1. TiGeSb (112) [P4/nmm]: r2SCAN surface energy 1.17 J/m²
2. BaGa4O7 [C2/c], (001) surface: r2SCAN surface energy 1.04 J/m²
3. scheelite-type strontium tungstate (101): r2SCAN+rVV10 surface energy 0.83 J/m²
4. Pd20Sb7 (11-23) [R-3]: r2SCAN+rVV10 surface energy 1.49 J/m²
5. Pd12GaBi3 (114) [P4/mmm]: r2SCAN surface energy 0.99 J/m²
6. AsTe16Se7O56 (22-1) [Cm]: r2SCAN+rVV10 surface energy 0.47 J/m²
7. Sm2BeGa2O7 (101) [P-42_1m]: r2SCAN surface energy 1.19 J/m²
8. SrCaMgTeO6 (11-1) [Pc]: r2SCAN surface energy 1.42 J/m²
9. CeNi4Zn (30-31) [P-6m2]: r2SCAN surface energy 1.72 J/m²
10. Li16Ta15SbO48 [Cm], (021) surface: r2SCAN surface energy 0.88 J/m²
11. durangite (NaAl(AsO4)F), (110) surface plane: r2SCAN surface energy 0.99 J/m²
12. TaRh [P4/mmm], (101) surface: r2SCAN surface energy 2.42 J/m²
13. Pd4Cu3Si (114) [I4/mmm]: r2SCAN surface energy 1.50 J/m²
14. ZnIn2GeN4 (101) [I-42m]: r2SCAN surface energy 1.94 J/m²
15. Fe3GaSi2 (30-31) [P6/mmm]: r2SCAN surface energy 1.97 J/m²
16. scheelite-type AgTcO4 [I41/a], (123) surface: r2SCAN surface energy 0.27 J/m²